Simulation summary

Crystal, Space group, System, Functional, Remark, Result
PtHg, -, "(110)-oriented film, about 8 Å thick, with Mn for the outermost Hg", HSE, -, electronic density of states near the Fermi level (within about 0.2 eV) 0.234 states/eV per atom; electron spin polarization in an energy window around E_F 6.40 %; maximum atom-resolved spin moment 4.601 μB
La₄Ag₂O, I4/mmm, "(100) slab, 12.4 Å film", r2SCAN+D4, -, electronic density of states near the Fermi level (within about 0.2 eV) 1.054 states/eV per atom
BaAg₂Al₂, P4/nmm, "(100) slab, 9.2 Å film", HSE, -, electronic density of states near the Fermi level (within about 0.2 eV) 0.524 states/eV per atom
Rh₂CoSb, I4/mmm, "(100) slab, 7.9 Å film", HSE, -, electronic density of states near the Fermi level (within about 0.2 eV) 0.383 states/eV per atom; electron spin polarization in an energy window around E_F 2.24 %; maximum atom-resolved spin moment 2.420 μB
GeBiGaTe4, R3m, "sheet, 1 layer", LDA, -, electronic density of states near the Fermi level (within about 0.2 eV) 0.209 states/eV per atom
Ti₂CAs, R-3m, -, r²SCAN, -, electronic density of states near the Fermi level (within about 0.2 eV) 0.586 states/eV per atom; ⟨v_F⟩ 3.575 10⁵ m/s
Pt2NiCu5, R3m, -, GGA-PBEsol, -, electronic density of states near the Fermi level (within about 0.2 eV) 0.671 states/eV per atom; electron spin polarization in an energy window around E_F -39.78 %; maximum atom-resolved spin moment 0.524 μB
Ti₃W₃Al₂, R32, "(10-10) slab, 6.1 Å film", r²SCAN, -, electronic density of states near the Fermi level (within about 0.2 eV) 0.829 states/eV per atom
RhCoNiAl3, P4mm, "(110) surface, 4.1 Å film", GGA-PBEsol, -, electronic density of states near the Fermi level (within about 0.2 eV) 0.777 states/eV per atom; maximum atom-resolved spin moment 0.000 μB
AuIn₂, Fm-3m, "(311) slab, 7.9 Å film", MGGAC, -, electronic density of states near the Fermi level (within about 0.2 eV) 0.442 states/eV per atom
V₄Au₂CN, P-3m1, "(10-10) slab, 10.1 Å film", GGA-PBEsol, -, electronic density of states near the Fermi level (within about 0.2 eV) 0.862 states/eV per atom
SrRu₂SiP, I4mm, -, BEEF-vdW, -, electronic density of states near the Fermi level (within about 0.2 eV) 0.446 states/eV per atom
GeSi₃C₃Sn, Amm2, "(010) slab, 6.9 Å film", GGA-PBEsol, doubtful, electronic density of states near the Fermi level (within about 0.2 eV) 0.410 states/eV per atom
LaAu₂GaSn, P4/nmm, "(100) slab, 6.8 Å film", LDA, -, electronic density of states near the Fermi level (within about 0.2 eV) 0.703 states/eV per atom
Sc8InS4, I4/m, "(101) surface, 3.4 Å film", HSE, -, electronic density of states near the Fermi level (within about 0.2 eV) 0.514 states/eV per atom
CoPdP, P4/nmm, "(100) surface, 8.9 Å film", LDA, -, electronic density of states near the Fermi level (within about 0.2 eV) 0.548 states/eV per atom
Ca3Mg2Zn2, -, "(100) film, about 11 Å thick (on the ordered crystal's own axes), with In for the outermost Mg", r²SCAN, -, electronic density of states near the Fermi level (within about 0.2 eV) 0.757 states/eV per atom
AuAsTe, P-1, "(100) slab, 11.8 Å film", GGA-PBEsol, -, electronic density of states near the Fermi level (within about 0.2 eV) 0.377 states/eV per atom
BaLa₃, P4/mmm, "(110) slab, 5.2 Å film", r2SCAN+SOC, -, electronic density of states near the Fermi level (within about 0.2 eV) 1.671 states/eV per atom
PdAu₃Sn₆, P3m1, "(11-20) slab, 6.8 Å film", HSE, -, electronic density of states near the Fermi level (within about 0.2 eV) 0.328 states/eV per atom
Ti2Ag, I4/mmm, "(100) surface, 5.8 Å film", HSE, -, electronic density of states near the Fermi level (within about 0.2 eV) 0.878 states/eV per atom
Sc₂Co₂Zn, Immm, "(100) slab, 7.9 Å film", rev-vdW-DF2, -, electronic density of states near the Fermi level (within about 0.2 eV) 0.825 states/eV per atom
Ba₃Sr₂In₄, P-3m1, "(10-11) slab, 18.4 Å film", HSE, -, electronic density of states near the Fermi level (within about 0.2 eV) 0.590 states/eV per atom
Sc₄AgZn, P4/mmm, -, GGA-PBEsol, -, electronic density of states near the Fermi level (within about 0.2 eV) 1.673 states/eV per atom; Voigt–Reuss–Hill shear modulus 32.61 GPa; Young's modulus (Voigt–Reuss–Hill average) 84.79 GPa; C11 99.45 GPa; C12 48.36 GPa; C13 61.89 GPa